DFT results

* bare Si(100) surface, p(2×2) buckled-dimer reconstruction, reaction ZrCp(NMe2)3 → Zr(C5H5)(NMe2)2* + NMe2* (dissociative adsorption), simulation cell of area 1.18 nm²: r2SCAN+rVV10 (remark: crowded by its periodic images) ZPVE correction to ΔE‡ referenced to the adsorbed reactants -0.02 eV, zero-point correction to ETS − E(separated reactants) 0.06 eV